Computed values

SrCaFe₃RuSi₄ in P4/nmm
functional: DFT-r2SCAN
ρ: 4.95 g/cm³
energy relative to competing phases: 80 meV atom⁻¹
cohesive energy: 4.68 eV atom⁻¹
Fermi-level density of states: 0.38 per eV per atom

K₅HfO₃N in P2₁/c
functional: DFT-r2SCAN
ρ: 2.27 g/cm³
energy relative to competing phases: 38 meV atom⁻¹
cohesive energy: 4.03 eV atom⁻¹
Fermi-level density of states: 0.20 per eV per atom

ZnMo3N6 in R3m
functional: DFT-r2SCAN
ρ: 7.59 g/cm³
cohesive energy: 5.12 eV atom⁻¹

SnPO₃Cl₃ in P1̄
functional: DFT-r2SCAN
ρ: 2.31 g/cm³
energy relative to competing phases: 12 meV atom⁻¹
cohesive energy: 4.07 eV atom⁻¹